{"compound": "ScTeCl", "system": "nanosheet", "method": "PET-OMat-S (machine-learned potential)", "mean 2D Young's modulus [N/m]": 37.80}
{"compound": "WAs (tungsten arsenide)", "space_group": "Cmcm", "system": "-3% equibiaxial strain in (001)", "method": "SCAN", "DOS near EF (about ±0.4 eV) [states/eV per atom]": 0.571}
{"compound": "PuO (plutonium oxide)", "space_group": "R-3m", "system": "[1-100] axis strained uniaxially by +2.4%", "method": "DFT (r2SCAN)", "max. atomic spin moment ms [μ_B]": 4.993}
{"compound": "TiVB2 (titanium vanadium boride)", "space_group": "Pmc21", "system": "at 10 GPa", "method": "DFT (r2SCAN)", "maximum first-shell bond length around boron [angstrom]": 1.770, "ΔV/V0 [%]": -3.732}
{"compound": "SrCu2GeSb2", "space_group": "P-3m1", "system": "-1% equibiaxial strain in (0001)", "method": "DFT-PBEsol", "cell volume per atom [Å^3/atom]": 21.7}
{"compound": "PbSn4O9 (lead tin oxide)", "space_group": "C2", "method": "SG4", "cell volume per atom [Å^3/atom]": 15.6}
{"compound": "Re3FePdNi3", "space_group": "P4mm", "system": "on the lattice of Co3FePdNi3", "method": "PBEsol+DMFT", "theoretical energy gap [eV]": 0.00}
{"compound": "Ba2HgSe2F2", "space_group": "P-4m2", "method": "HSE12", "theoretical Eg^dir [eV]": 2.454}